1. gas-phase dissociation ZnHPh⁺ → ZnH + Ph⁺: ωB97M-V//ωB97X-D3(BJ) (remark: not checked against measurements) dissociation energy at 0 K 2.87 eV
2. N on S's site beside a vacancy of S in the same plane in free-standing monolayer 2H-WS2: HSE06 (remark: not checked against measurements) formation energy when neutral (from N2 gas and α-S) 5.07 eV
3. adsorbed H2O + adsorbed I → adsorbed HI + adsorbed OH on Si-terminated TaSi2(10-12): r2SCAN+rVV10//rev-vdW-DF2 (remark: not checked against measurements; the surface itself rearranges) reaction energy (each species adsorbed separately) 0.65 eV
4. one Re atom on free-standing graphene with a divacancy whose 4 rim atoms are replaced by N: r2SCAN+rVV10 (remark: this method missed its lab check; a second code binds it more weakly) binding energy (at its deepest site, against the free atom, positive if bound) 7.16 eV, energy relative to the free atom (at the transition state for passing through) -7.11 eV
5. amorphous oxide with a metal composition of In:Ga:Zn = 1:4:1, O atom (of a hydroxyl; neighbours Ga at 1.87 Å (which has 4 O), Ga at 2.11 Å (6 O), Ga at 2.22 Å (5 O); H at 1.008 Å; 1.01 Å from the defect) at an O vacancy holding two H (charge +2; as one H on metal and a hydroxyl; the missing O was bonded to 1 In and 2 Ga; nearest metals Ga at 1.6 Å, Ga at 2.0 Å, In at 2.6 Å, Ga at 3.2 Å and Ga at 3.3 Å): HSE06 on r2SCAN geometries (remark: such values missed their lab check; a learned potential made the glass; the sign means little, as η is near 1) quadrupole coupling C_Q of ¹⁷O 4.29 MHz, field-gradient asymmetry η 0.84
6. reaction Ti(N(CH3)2)2Cl2* → Ti(N(CH3)2)2Cl* + Cl* on Si-terminated C54-TiSi2(111): r2SCAN+rVV10//rev-vdW-DF2 (remark: this method puts whole depositions too far uphill) reaction energy (each species adsorbed separately) 0.56 eV
7. regular Si-Si bond with added H near the SiO2/Si(001) interface (model 3), in the silicon, 1.6 Å away from interface 1: r2SCAN (remark: one site in one model; the passivant doesn't stay bonded at the defect; the defect moves or rebonds away from this site; not checked against measurements) binding energy (positive if bound) relative to interstitial H 8.3 Å into the Si (Fermi level at mid-gap of Si) 1.00 eV, binding energy (positive if bound) relative to interstitial H 8.3 Å into the Si (Fermi level at the CBM of Si) 0.94 eV
8. reaction AlH3(N(CH3)3)* → AlH3* + N(CH3)3* on Al-terminated θ-CuAl2(001) precovered with 2.2 dmap per nm², 1.83 nm² cell, dmap: 1-dimethylamino-2-propoxide: harmonic transition-state theory on RPBE//rev-vdW-DF2 (remark: the surface itself rearranges; no saddle, and the path may rise further; may be too fast, as any rise to the separated fragments isn't counted) log10 of the reaction probability per collision from the gas (300 °C, if the layer doesn't block it) -10.9
9. W (110), bare, reaction [C3H7O]* + Hf(NMe2)4 → NMe2* + [C3H7O]Hf(NMe2)3 (Hf(NMe2)4 = tetrakis(dimethylamido)hafnium) at a full inhibitor layer of isopropanol (bound by iPrOH → C3H7O* + ½ H2; 4.0 per nm²), less one molecule per cell,, in-plane cell area 1.48 nm², pressure of the gas 10 Pa: transition-state theory on optB88-vdW//r2SCAN+rVV10 (remark: not checked against measurements; from a constrained structure, not a true saddle; with estimated vibrations) log10 of the rate constant of the reaction from the adsorbed state in s⁻¹ (250 °C) -4.2
10. amorphous InGaZnO4, O atom (neighbours Ga at 1.98 Å (which has 5 O), In at 2.08 Å (4 O), In at 2.16 Å (6 O), In at 2.32 Å (7 O); 4.0 Å from the defect) at an O vacancy (charge +2; the missing O was bonded to 1 In, 2 Ga and 1 Zn; nearest metals Ga at 2.2 Å, Ga at 2.2 Å, In at 2.3 Å, Zn at 2.7 Å and In at 3.3 Å), 1 eV broadening, energy scale calibrated to ZnO's measured peak: r2SCAN with half a core hole (remark: such values missed their lab check; a learned potential made the glass) onset of the O K-edge absorption (where the cross-section reaches 0.25 Mb) 531.53 eV, centroid of the O K-edge absorption (over 528 to 548 eV) 538.99 eV, peak energy of the O K-edge absorption (1st of 3 peaks) 534.0 eV, peak energy of the O K-edge absorption (2nd of 3 peaks) 540.0 eV, peak energy of the O K-edge absorption (3rd of 3 peaks) 542.9 eV
11. the product complex of the gas-phase abstraction RuCl2(CO)3 + H → RuCl(CO)3 + HCl, doublet: r2SCAN-D4//ωB97X-D3(BJ) (remark: not checked against measurements) enthalpy at 298 K relative to the separated reactants -157.5 kJ/mol
12. As in place of one Ni atom in the top plane of the ferromagnetic Ni(111) surface: r2SCAN+rVV10 on rescaled rev-vdW-DF2 geometries (remark: the same calculation in rev-vdW-DF2 missed its lab check on pure metals) substitution energy (As taken from gaseous AsH3 minus 3/2 H2, Ni returned to ferromagnetic solid Ni) -2.27 eV, segregation energy (from the like site 4.0 Å deep, negative if this site is favored) -1.19 eV
13. wurtzite Al0.75Sc0.25N with Zn on 2.08% of the cation sites and Zr on 2.08% of the cation sites, stress-free, one quasi-random Al34Sc12ZrZnN48 cell, single domain: r2SCAN (remark: the same calculation in r2SCAN+rVV10 missed its lab check) piezoelectric constant d33 14.1 pm/V, piezoelectric constant d31 -5.3 pm/V, piezoelectric constant d15 -2.7 pm/V, piezoelectric constant d33,f of a clamped film (along c) 8.67 pm/V
14. dehydrated amorphous SiO2 with 1.4 free OH groups per nm² and strained, exposed Si atoms, MoCl5 adsorbed on a full inhibitor layer of aniline (bound by aniline → C6H6N* + H*; 1.4 per nm²), in-plane cell area 1.45 nm², pressure of the gas 10 Pa: transition-state theory on r2SCAN+rVV10 (remark: not checked against measurements; one patch of a glass that a learned potential made; the slab has a lower form; with estimated vibrations) log10 of the equilibrium fractional coverage by the intact molecule, ignoring reactions (400 °C) -5.7
15. the reaction Ta(HI)NI2* → TaNI2* + HI* on N-terminated ε-TaN(10-11): harmonic transition-state theory on r2SCAN+rVV10//rev-vdW-DF2 (remark: the same calculation in rev-vdW-DF2 missed its lab check on barriers; the saddle is mainly another motion than the bond's breaking; further bonds break past the saddle) log10 of the forward rate constant in s⁻¹ (200 °C) 8.7, log10 of the forward rate constant in s⁻¹ (300 °C) 9.4, log10 of the forward rate constant in s⁻¹ (400 °C) 9.8, log10 of the backward rate constant in s⁻¹ (300 °C, per site at unit coverages) 3.2
16. VOCl(H2O)4⁺ (aq), octahedral, spin multiplicity 2: B3LYP-D4/C-PCM with 12 explicit outer waters mean bond length from V to Cl 2.393 Å, mean bond length from V to oxo 1.586 Å, mean bond length from V to water 2.122 Å, number of hydrogen bonds donated to the outer waters 8, number of hydrogen bonds accepted from the outer waters 2
17. L21 Ni2ZnGe: PBEsol (remark: not checked against measurements) ballistic conductance per area (across the (001) plane) 1.06 ×10¹⁵ S/m², ballistic conductance per area (across the (110) plane) 1.04 ×10¹⁵ S/m², ballistic conductance per area (across the (111) plane) 1.05 ×10¹⁵ S/m², ballistic conductance per area (mean over all planes) 1.05 ×10¹⁵ S/m²
18. Si2N2O in the amorphous state, reaction Si-O + HCl → Si-Cl + H-O of one molecule with one Si-O bond, arithmetic mean across 2 typical bonds: r2SCAN on r2SCAN+rVV10 geometries (remark: barely checked against measurements; a learned potential made the glass; probably about 0.2 eV too low, to judge by coupled cluster on molecules; many such bonds gave no path; the molecule may have easier ways to react; at some sites the attacked bond doesn't fully break) transition-state energy (relative to the free gas and the empty glass) 3.46 eV, activation barrier (from the molecule's lowest state beside the bond) 2.12 eV
19. the gas-phase ion-pair formation e⁻ + IrF5 → IrF4⁺ + F⁻ + e⁻: B2GP-PLYP-D3(BJ)//ωB97X-D3(BJ) (remark: not checked against measurements; a ground state's spin is unsure) thermochemical threshold energy at 0 K 10.47 eV
20. gas-phase dissociation As(iPr)Cl2 → AsCl2 + iPr: ωB97M-V//ωB97X-D3(BJ) (remark: not checked against measurements) bond dissociation energy at 0 K 2.50 eV
21. cubic RuAl [No. 221], Co substituting for Al: PBEsol on r2SCAN geometries magnetic moment of Co 1.25 μB
22. amorphous WO3 with 4.1 OH per nm² (a model of tungsten's native oxide) versus amorphous HfO2 with 6.7 OH per nm², initial uptake of MoO2Cl2 after the inhibitor (dimethylamino)trimethylsilane (100 Pa; a layer with a one-molecule gap in each cell wherever it stays), precursor at 10 Pa: transition-state theory on r2SCAN+rVV10 (no better than guessing on published processes) (remark: this method missed its lab check on sticking probabilities; first steps on ideal surfaces, not a film's selectivity; one patch of a glass that a learned potential made; this approach missed its lab check on selectivity; uptake on oxidised W may be too low) log10 of the uptake rate on oxidised W over that on HfO2 (250 °C) -10.6
23. CCCHCCHO/Cu(111): rev-vdW-DF2 (remark: this method missed its lab check) formation energy (against CH4(g), H2O(g) and H2(g)) 8.55 eV
24. aqueous-phase Si–N bond breaking by H3PO4 in silicon nitride modeled by the Si(NHSiH3)2(OH)-NHSiH3 cluster, 3 additional explicit water molecules, 1 M etchant, associative pathway, not the lowest path found: PBE0-D3(BJ)/SMD//B3LYP-D4 (remark: this method missed its lab check; ωB97M-V's Si-N barriers are far below those from measured etch rates) Gibbs energy barrier at 25 °C (largest rise from the reactants or any minimum reached first) 50.7 kJ/mol